Task: estimate the OFR2 result for RbMgCuTe2 (rubidium magnesium copper telluride) in #119.
Answer: cell volume per atom 28.9 Å³/atom

Task: estimate the GGA-PBEsol result for Zr6C (zirconium carbide) in #162.
Answer: cell volume per atom 20.4 Å³/atom